Simulation summary

With HSE06 on r2SCAN geometries, we obtain for an Na atom dissolved interstitially in amorphous Y2O3 (charge: +1, configurational average over supercells) (remark: not checked against measurements; a learned potential made the glass; a lower path may be missing) a ΔE‡ for 10 Å migration from the lowest-energy site of 3.31 eV.

With PBEsol on r2SCAN geometries, we obtain for an extra Ir atom in amorphous SiO2 of low density (charge 0, mean over cells) (remark: not checked against measurements; the glass is a bond-switching model) a ΔE‡ for 10 Å migration from the lowest-energy site of 2.61 eV.

With PBEsol on r2SCAN geometries, we obtain for an Fe atom dissolved interstitially in amorphous Si3N4 (charge: 0, configurational average over supercells) (remark: not checked against measurements; a learned potential made the glass; charge or spin leaves the guest in some cells; the guest binds to a flaw of the glass in some cells; a lower path may be missing) a ΔE‡ for 10 Å migration from the lowest-energy site of 2.51 eV.

Calculations on an W atom dissolved interstitially in amorphous Ga2O3 (charge: +5, configurational average over supercells) with r2SCAN+rVV10 on r2SCAN geometries (remark: not checked against measurements; a learned potential made the glass; charge or spin leaves the guest in some cells; a saddle is unconfirmed; a lower path may be missing) yield a ΔE‡ for 10 Å migration from the lowest-energy site of 7.45 eV.

Calculations on an Cs atom dissolved interstitially in amorphous La2O3 (charge: +1, configurational average over supercells) with DD-PBE0 on r2SCAN geometries (remark: not checked against measurements; a learned potential made the glass; a saddle is unconfirmed; a lower path may be missing; the glass settles at the lowest site, which raises the barrier) yield a ΔE‡ for 10 Å migration from the lowest-energy site of 3.29 eV.

Calculations on an Ir atom dissolved interstitially in amorphous Si4O5N2 (charge: 0, configurational average over supercells) with r2SCAN meta-GGA (remark: not checked against measurements; a learned potential made the glass) yield a ΔE‡ for 10 Å migration from the lowest-energy site of 3.90 eV.

Calculations on a single Co interstitial in amorphous SiOₓ, x = 1.5 (charge: 0, configurational average over supercells) with r2SCAN+rVV10 on r2SCAN geometries (remark: not checked against measurements; the glass is a bond-switching model) yield a ΔE‡ for 10 Å migration from the lowest-energy site of 1.75 eV.

With PBEsol on r2SCAN geometries, we obtain for an extra antimony atom in organosilicate glass (SiCOH) with one methyl group per three Si (charge: 0, configurational average over supercells) (remark: not checked against measurements; the glass is a bond-switching model) a ΔE‡ for 10 Å migration from the lowest-energy site of 2.03 eV.

Calculations on an Ir atom dissolved interstitially in amorphous MgSiO3 (charge: +1, configurational average over supercells) with r2SCAN+rVV10 on r2SCAN geometries (remark: not checked against measurements; a learned potential made the glass) yield a ΔE‡ for 10 Å migration from the lowest-energy site of 2.63 eV.

Calculations on one excess Mo atom in organosilicate low-k dielectric (SiCOH) with 1/4 of bridges as CH2 (charge: 0, configurational average over supercells) with r2SCAN meta-GGA (remark: not checked against measurements; the glass is a bond-switching model; a lower path may be missing) yield a ΔE‡ for 10 Å migration from the lowest-energy site of 2.48 eV.

Calculations on an Ru atom dissolved interstitially in amorphous GeSe (charge: 0, configurational average over supercells) with PBEsol on r2SCAN geometries (remark: not checked against measurements; a learned potential made the glass; a saddle is unconfirmed) yield a ΔE‡ for 10 Å migration from the lowest-energy site of 2.43 eV.

With r2SCAN meta-GGA, we obtain for an La atom dissolved interstitially in amorphous CaMgSi2O6 (charge: +3, configurational average over supercells) (remark: not checked against measurements; a learned potential made the glass; a lower path may be missing) a ΔE‡ for 10 Å migration from the lowest-energy site of 3.84 eV.

With r2SCAN+rVV10 on r2SCAN geometries, we obtain for a single Ti interstitial in amorphous SiOₓ, x = 1.5 (charge: 0, configurational average over supercells) (remark: not checked against measurements; the glass is a bond-switching model; charge or spin leaves the guest in some cells; a lower path may be missing) a ΔE‡ for 10 Å migration from the lowest-energy site of 2.23 eV.

Calculations on an isolated Al atom dissolved in sp²-bonded a-BN (charge: +1, configurational average over supercells) with PBEsol on r2SCAN geometries (remark: not checked against measurements; the glass is a bond-switching model; may be too low, as a lower state was found; charge or spin leaves the guest in some cells; a lower path may be missing) yield a ΔE‡ for 10 Å migration from the lowest-energy site of 4.06 eV.

Calculations on an Ag atom dissolved interstitially in amorphous Si4O5N2 (charge: 0, configurational average over supercells) with HSE06 on r2SCAN geometries (remark: not checked against measurements; a learned potential made the glass; charge or spin leaves the guest in some cells) yield a ΔE‡ for 10 Å migration from the lowest-energy site of 1.93 eV.

With HSE06 on r2SCAN geometries, we obtain for an additional Ag atom in porous low-k organosilicate (SiCOH) containing two CH3 groups for every three Si (charge: +1, configurational average over supercells) (remark: not checked against measurements; the glass is a bond-switching model; a lower path may be missing) a ΔE‡ for 10 Å migration from the lowest-energy site of 0.54 eV.

With DD-PBE0 on r2SCAN geometries, we obtain for an W atom dissolved interstitially in amorphous SiO2 (charge: +1, configurational average over supercells) (remark: the same calculation in r2SCAN missed its lab check; a learned potential made the glass; an electronic state is unsure) a ΔE‡ for 10 Å migration from the lowest-energy site of 1.76 eV.

With HSE06 on r2SCAN geometries, we obtain for an added rhodium atom in amorphous SiO2 of low density (charge: 0, configurational average over supercells) (remark: not checked against measurements; the glass is a bond-switching model) a ΔE‡ for 10 Å migration from the lowest-energy site of 1.07 eV.

Calculations on Ni interstitial in carbon-doped oxide (SiCOH) with CH3:Si = 2:3 (charge: +1, configurational average over supercells) with r2SCAN+rVV10 on r2SCAN geometries (remark: not checked against measurements; the glass is a bond-switching model) yield a ΔE‡ for 10 Å migration from the lowest-energy site of 0.92 eV.

With DD-PBE0 on r2SCAN geometries, we obtain for an Li atom dissolved interstitially in amorphous GeSe (charge: +1, configurational average over supercells) (remark: not checked against measurements; a learned potential made the glass) a ΔE‡ for 10 Å migration from the lowest-energy site of 0.61 eV.

With DD-PBE0 on r2SCAN geometries, we obtain for an W atom dissolved interstitially in amorphous TiO2 (charge: +6, configurational average over supercells) (remark: not checked against measurements; a learned potential made the glass; a saddle is unconfirmed; a lower path may be missing) a ΔE‡ for 10 Å migration from the lowest-energy site of 4.91 eV.

With HSE06 on r2SCAN geometries, we obtain for an extra Ti atom in amorphous La2O3 (charge +4, mean over cells) (remark: not checked against measurements; a learned potential made the glass; a saddle is unconfirmed; a lower path may be missing; the glass settles at the lowest site, which raises the barrier) a ΔE‡ for 10 Å migration from the lowest-energy site of 8.54 eV.

Calculations on an extra Rh atom in amorphous Si4O5N2 (charge 0, mean over cells) with DD-PBE0 on r2SCAN geometries (remark: not checked against measurements; a learned potential made the glass) yield a ΔE‡ for 10 Å migration from the lowest-energy site of 2.67 eV.